{"compound": "CdZn₅O₆", "space_group": "No. 8", "system": "biaxially strained by +2.4% in the (100) plane", "method": "GGA-PBE", "distance from cadmium to the furthest atom in its first coordination sphere [Å]": 2.233, "strain perpendicular to the (100) plane [%]": -2.572}